Computed values

formula, symmetry, system, theory, atomic volume [Å³/atom]
Pb3MgSe4, R-3m, -, r2SCAN, 27.2
Ag8In3Sn, R3m, +2% uniaxial strain along [0001], HSE12, 20.6